| formula | space group | system | method | WF [eV] |
|---|---|---|---|---|
| ScInTe2 | - | (10-10) film, about 11 Å thick (on the ordered crystal's own axes), with Tl for the outermost In | r2SCAN meta-GGA | 3.62 |
| BaMg2Ag2Ga2 | R-3m | (10-11) surface, 7.8 Å film | optPBE-vdW | 3.91 |
| VS | Pnma | (110) surface, 5.5 Å film | DFT (PBEsol) | 4.20 |
| YPt4Ge(001) surface | Pmma | 13.7-Å-thick slab | DFT (PBEsol) | 3.88 |